| Crystal | Space group | Theory | Result |
|---|---|---|---|
| ZnTl2Br3Cl | P2_1/m | r²SCAN+rVV10 | magnitude of e²qQ/h at the Cl site 20.1 MHz; highest-frequency Cl NQR line 10.1 MHz |
| Cs2PuBr2Cl4 | I4/mmm | r²SCAN+U | magnitude of e²qQ/h at the Br site 71.4 MHz; highest-frequency Br NQR line 35.8 MHz; main component Vzz of the EFG tensor at Cl 3.92 ×10²¹ V/m²; asymmetry parameter of the electric field gradient at Cl 0.11; magnitude of e²qQ/h at the Cl site 7.74 MHz; highest-frequency Cl NQR line 3.88 MHz |
| ReCaN2 | P4/mmm | r2SCAN | magnitude of e²qQ/h at the Re site 2919 MHz; highest-frequency Re NQR line 876 MHz; main component Vzz of the EFG tensor at N 5.33 ×10²¹ V/m²; asymmetry parameter of the electric field gradient at N 0.05; magnitude of e²qQ/h at the N site 2.64 MHz; highest-frequency N NQR line 2.01 MHz |
| Co2Sc5As | I4/mcm | r2SCAN | magnitude of e²qQ/h at the As site 44.6 MHz; highest-frequency As NQR line 22.3 MHz |
| AlCuGeS4 | I-4 | r2SCAN | magnitude of e²qQ/h at the Al site 0.292 MHz; highest-frequency Al NQR line 0.088 MHz; main component Vzz of the EFG tensor at Ge -0.42 ×10²¹ V/m²; asymmetry parameter of the electric field gradient at Ge 0.00; magnitude of e²qQ/h at the Ge site 1.97 MHz; highest-frequency Ge NQR line 0.329 MHz |
| Ga3NiBa | I4mm | r2SCAN | magnitude of e²qQ/h at the Ni site 2.36 MHz; highest-frequency Ni NQR line 1.18 MHz |
| In2Pd3Sb2 | P2_1/c | r2SCAN | magnitude of e²qQ/h at the Sb site 272 MHz; highest-frequency Sb NQR line 81.3 MHz |
| Ag3Ga2Al | Pmmn | r2SCAN | magnitude of e²qQ/h at the Al site 5.44 MHz; highest-frequency Al NQR line 1.60 MHz |